We ran RPBE on Ti diffusion along the Σ = 5 symmetrical [001] tilt boundary on the (310) plane in body-centred cubic W (remark: the same calculation in r2SCAN missed its lab check) and found that its segregation energy from its most stable site in bulk W (negative if bound) is 0.09 eV.